Simulation summary

Task: estimate the r2SCANh result for Na₂IrN (P3₁21, #152).
Answer: formation enthalpy -0.1 eV atom⁻¹

Q: What does r²SCAN give for OsB2 (P63/mmc)?
A: The formation enthalpy is -0.2 eV atom⁻¹.

Q: What does r²SCAN give for Li₄Mg₅Ta₂O₁₂ (F222, #22)?
A: The formation enthalpy is -2.8 eV atom⁻¹.

Task: estimate the r2SCAN+rVV10 result for AgBi₄S₇ (Cm, #8).
Answer: formation enthalpy -0.4 eV atom⁻¹

Q: What does r²SCAN give for Sr₃MgSi₂O₈ (C2/c, #15)?
A: The formation enthalpy is -3.3 eV atom⁻¹.
In experiments on Sr3MgSi2O8 (P21/c), the formation enthalpy is -1058.9 kcal/mol, or -3.28 eV/atom (298 K).

Q: What does r2SCAN+rVV10 give for Ti4Nb2S9 (P-3m1)?
A: The formation enthalpy is -1.4 eV atom⁻¹.

Q: What does r²SCAN give for FeNi₇N (Pmma, #51)?
A: The formation enthalpy is 0.0 eV atom⁻¹.

Q: What does r²SCAN give for Ir₉CdSn₈Bi₂ (P-3m1, #164)?
A: The formation enthalpy is -0.2 eV atom⁻¹.